Calculated properties

crystal & symmetry & system & method & remark & result \\
\hline
clean Si0.5Ge0.5(100)-p(2×2) with buckled dimers & - & surface Si atom (bonded to 2 Si and Ge, and to N of the adsorbate; 0.6 Å below the adsorbate-free surface's top heavy atom) beside intact adsorbed HNMe2, coverage 0.82 per nm² & r2SCAN ΔSCF on r2SCAN+rVV10 geometries & one random arrangement of the alloy & E_B(Si 2p3/2) (adsorbate-free surface E_vac = 0, calibrated to one experimental line) 104.78 eV; ΔE_B(Si 2p3/2) relative to the substrate line 0.57 eV; Si 2p3/2 initial-state shift vs. the substrate line 0.40 eV; relaxation contribution to the Si 2p3/2 chemical shift with respect to the substrate peak 0.17 eV \\
one H atom on free-standing graphene with a divacancy whose 4 rim atoms are replaced by N and O in turn & - & - & r2SCAN+rVV10 & r2SCAN+rVV10 missed the one such barrier measured; the atom falls into the opening, which then holds it; a hop in from further out wasn't calculated; leaving the opening costs more & E_a for sheet penetration from the landing site 0.00 eV \\
reaction MoCp2Cl2* → MoCp2Cl* + Cl* on Mo(110) precovered with 3.4 C2H5 per nm² & - & 1.75 nm² cell & harmonic transition-state theory on RPBE//rev-vdW-DF2 & any barrier to entering the layer is left out; may be too fast, as any rise to the separated fragments isn't counted & log10 of the reactive uptake coefficient at 300 °C, excluding site blocking by the layer -8.9 \\
O vacancy near an interface of the Al2O3/SiO2/Si(001) stack & - & 0.9 Å into the amorphous SiO2 from interface 4, the lower (001) face of Si against SiO2, at a site bonded to 2 Si & TASK & one site in one model; one charge is only metastable; includes a wider rearrangement of the stack; the same calculation in HSE06 missed its lab check & trap energy E_T − E_V for the +2/0 transition, referenced to the Si valence band -1.32 eV \\
reaction Me-amd* → CH3CNCH3* + CH3N* on Al-terminated Ni2Al3(10-11) & - & Me-amd: N,N'-dimethylacetamidinate & harmonic transition-state theory on r2SCAN+rVV10//rev-vdW-DF2 & the same calculation in rev-vdW-DF2 missed its lab check on barriers & log10(k_f/s⁻¹) at 200 °C 5.9; log10(k_f/s⁻¹) at 300 °C 7.0; log10(k_f/s⁻¹) at 400 °C 7.8; 300 °C reverse rate constant per site at unit coverages, log10(k/s⁻¹) 1.8 \\
dissociation of adsorbed SiH2Br2 into SiH2Br* and Br* on Si-terminated Mo5Si3(110) & - & - & harmonic transition-state theory on rev-vdW-DF2 & this method missed its lab check on barriers; it probably has a faster way to split & log10(k_f/s⁻¹) at 200 °C 5.5; log10(k_f/s⁻¹) at 300 °C 6.8; log10(k_f/s⁻¹) at 400 °C 7.6; 300 °C reverse rate constant per site at unit coverages, log10(k/s⁻¹) -2.3; common logarithm of the reaction probability per molecule striking the surface from the gas at 300 °C 0.0 \\
α-cristobalite SiO2(101) at a hydroxyl coverage of 4.9 nm⁻² (one OH per silanol Si) & - & reaction O-Mg(C5H5)* + H2 → O-MgH* + CpH (co-reactant's ligand exchange; following O-H* + MgCp2 → O-Mg(C5H5)* + CpH; the grafted Mg is bonded to one O and one OH of the surface), 1.63 nm² cell & transition-state theory on r2SCAN+rVV10 & this method missed its lab check on barriers; the products lie above the transition state & lg(r/s⁻¹) per vacant site for reaction from the gas phase at 100 °C and 1 Torr -11.0; lg(r/s⁻¹) per vacant site for reaction from the gas phase at 200 °C and 1 Torr -7.9; lg(r/s⁻¹) per vacant site for reaction from the gas phase at 300 °C and 1 Torr -5.9; lg(r/s⁻¹) per vacant site for reaction from the gas phase at 400 °C and 1 Torr -4.5 \\
hydroxylated m-HfO2(-111) (2.3 terminal OH nm⁻², 2.3 bridging OH nm⁻²) & - & reaction O-H* + NbF5 → O-NbF4* + HF (first ligand exchange), 1.31 nm² cell & HSE06-D3(BJ)//r2SCAN+rVV10 & - & position of the reacted slab's lowest empty electronic state relative to E_vac after release of any product gas -3.34 eV \\
amorphous Ga2O3 & - & O atom (bonded to 2 Ga; 3.89 Å from the defect) at an O vacancy (charge +2; the missing O was bonded to 3 Ga; nearest metals Ga at 1.8 Å, Ga at 2.5 Å, Ga at 2.5 Å, Ga at 2.5 Å and Ga at 3.1 Å) & DFT-r2SCAN & not checked against measurements; a learned potential made the glass; includes a lasting rearrangement of the glass; without the cell's charged background, about 0.2 eV higher per unit of positive charge; with the core hole its sign may differ & ΔE_B(O 1s, initial state) with respect to the pristine-film O average -0.76 eV; O 1s BE shift (initial state only, same atom, defective minus pristine) -0.01 eV \\
reaction HfH(cyclo[CCHCHCHCH])Cp(NH)Cl* → HfH(cyclo[CCHCHCHCH])CpCl* + NH* on Hf/N-terminated HfN(100) & - & - & RPBE//rev-vdW-DF2 & the barrier may be too low, as DFT didn't follow the whole path & intrinsic activation energy of the surface step, from the adsorbed reactant 2.19 eV \\
RhCl(PF3)2 on B-precovered Rh(211) (11.2 B/nm²) & - & 1.78 nm² cell & optB88-vdW//rev-vdW-DF2 & the same calculation in rev-vdW-DF2 missed its lab check on clean surfaces; the surface itself rearranges; a bond is so stretched that an adsorbate may be little more than its pieces; it may split as it lands & E_ads (negative if bound) -4.02 eV \\
Zn_Al point defect close to the interface of amorphous Al2O3 on amorphous InGaZnO4 & - & 5.0 Å into the amorphous Al2O3 from interface 1, at a site bonded to 5 O, Fermi level at the VBM of amorphous InGaZnO4, against hcp Zn and fcc Al & DFT-HSE06 & one site in one model; not converged with the cell's size; a hybrid's energy for a metal is a doubtful reference; not checked against measurements & E_f (q = -1) 7.77 eV \\
cubic yttrium sesquioxide & Ia-3 & Ge_Y-N_O complex, charge +1, spin 1/2, on the Y site with 6 O at a mean 2.28 Å, about C1 symmetry, nucleus: O with 4 Y at 2.19 to 2.31 Å, 4.69 Å from the atom with the most spin & r2SCAN on HSE06 geometries & - & oxygen-17 quadrupole coupling constant (QCC) -0.89 MHz; net unpaired spin inside the atomic Voronoi polyhedron 0.008 electrons \\
m-zirconium(IV) oxide & - & Hg_Zr, charge -1, spin 1/2, about C1 symmetry, nucleus: Hg with 6 O at 2.12 to 2.43 Å, part of the defect, 2.2 Å from the atom with the most spin & DFT-HSE06 & this charge is never the stable one; the isotropic part lacks core polarization & A_iso(¹⁹⁹Hg) -1834 MHz; anisotropic ¹⁹⁹Hg hyperfine constant b (A∥ = a + 2b) -115 MHz \\
interstitial Ru in amorphous Nb2O5 & - & charge +3, mean over cells & PBEsol on r2SCAN geometries & not checked against measurements; a learned potential made the glass; a lower path may be missing & diffusion barrier for 10 Å of travel starting at the global-minimum site 2.10 eV \\
C on O's site with added H near the interface of amorphous Al2O3 on amorphous In3GaZn2O8 & - & 0.3 Å into the amorphous Al2O3 from interface 1 & DFT-r2SCAN & one site in one model; one charge is only metastable; the glass itself may hold the carrier; the passivant doesn't stay bonded at the defect; includes a wider rearrangement of the stack; an unsure charge correction; the same calculation in HSE06 missed its lab check & +7/+5 CTL referenced to the VBM of amorphous In3GaZn2O8 1.23 eV \\